DFT results

BAs:Zn (F-43m, [Zn] = 2.3×10²¹ cm⁻³, 6.25% of the B sublattice), regularly spaced neutral dopants, constrained to the pristine r2SCAN cell, no SO coupling | LAK on r2SCAN geometries (remark: not checked against measurements) | Fermi level position below the valence band maximum of the undoped host at the same hole concentration with a jellium background 0.587 eV
AlSb (F-43m) with Be on 6.25% of the Al sites (1.1×10²¹ cm⁻³), periodic array of neutral dopants, at the undoped r2SCAN+rVV10 lattice, no spin-orbit coupling | HSE06 on r2SCAN geometries (remark: not checked against measurements) | penetration of the Fermi level into the valence band 0.280 eV | EC − EF 1.966 eV
AlSb (F-43m) with Cd on 3.12% of the Al sites (5.4×10²⁰ cm⁻³), periodic array of neutral dopants, at the undoped r2SCAN+rVV10 lattice, no spin-orbit coupling | TASK on r2SCAN geometries (remark: not checked against measurements) | Fermi level position below the valence band maximum of the undoped host at the same hole concentration with a jellium background 0.181 eV
Ge (Fd-3m) doped with 0.781 at.% substitutional Zn (3.4×10²⁰ cm⁻³), non-SOC calculation, ordered array of neutral impurities, host at its undoped r2SCAN lattice constants, conduction band edge defined at L | LAK on r2SCAN geometries (remark: not checked against measurements) | Fermi level penetration into the valence band (rigid bands of the pure host, same hole density) 0.322 eV | electronic density of states at EF from the undoped band structure, held rigid with the same number of valence band holes 3.5e+21 per eV per cm³